Task: estimate the r2SCAN+rVV10 result for neutral Vac_Te in orthorhombic CsYZnTe3 (space group Cmcm).
Answer: total magnetic moment change ΔM upon vacancy formation 0.00 Bohr magnetons

Q: What does r2SCAN give for orthorhombic SrAcMgO2(AsO4) (space group Pnma)?
A: The mean atomic volume is 15.8 Å³ per atom.

Task: estimate the r2SCAN result for monoclinic Rb2CdO2 (space group P21/c).
Answer: mean atomic volume 20.8 Å³ per atom

Q: What does r2SCAN+rVV10 give for Ra(NO3)2 (space group P-1)?
A: The shear modulus μ is 8 GPa and the E is 21 GPa.

Task: estimate the r2SCAN result for neutral Vac_O in cubic CaPbCu6Al8O24 (space group Pm-3).
Answer: total magnetic moment change ΔM upon vacancy formation 0.00 Bohr magnetons

Q: What does r2SCAN+rVV10 give for orthorhombic NaCaAsO4 (space group Cmcm)?
A: The electron effective mass for density of states calculations is 0.46 m0, the hole density-of-states effective mass is 6.06 m0, the minimum CB to CB+1 separation ΔE_min around the CBM is 2.20 eV, the m*_e along the lightest axis is 0.45 m0, the largest principal value of the conduction-band effective mass tensor is 0.48 m0 and the magnitude of the exchange splitting of the conduction band edge is 0.00 eV.

Q: What does r2SCAN give for tetragonal Ga2BAs3 (space group P42/mnm)?
A: The formation energy from the elements is -0.17 eV per atom.

Q: What does HSE06 give for monoclinic Ag15CuBe8Ge8O32 (space group C2)?
A: The mean atomic volume is 11.8 Å³ per atom.

Q: What does r2SCAN give for orthorhombic BOF (space group Pca21)?
A: The calculated E_g (direct) is 9.88 eV.

Task: estimate the r2SCAN result for tetragonal YbNiRhAs2(101) surface (space group P4/nmm) (no spin).
Answer: vacuum work function 3.38 eV

Q: What does r2SCAN give for cubic Co2FeAl (space group Fm-3m)?
A: The K_0 is 205 GPa.

Q: What does HSE06 give for rhombohedral V11S21 (space group R-3)?
A: The calculated band gap is 0.24 eV.

Task: estimate the r2SCAN+rVV10 result for cubic Ag3Sn2Si3P6 (space group I-43m).
Answer: mass density 4.96 g/cm^3, energy above the lowest-energy combination of other phases -57 meV atom⁻¹ and cohesive energy 3.90 eV per atom

Q: What does r2SCAN give for Mg4Al11O20 (space group R-3m)?
A: The formation energy from the elements is -3.18 eV per atom.

Task: estimate the r2SCAN result for cubic MoFeSi(110) surface (space group F-43m) (no spin).
Answer: vacuum work function 4.53 eV

Task: estimate the r2SCAN result for 3R beta-CuSCN (space group R3m).
Answer: mass density 2.98 g/cm^3, energy above the lowest-energy combination of other phases 286 meV atom⁻¹ and cohesive energy 4.68 eV per atom
As measured, CuSCN (phase not stated) has a density of 2.85 g/cm³ (288 to 298 K).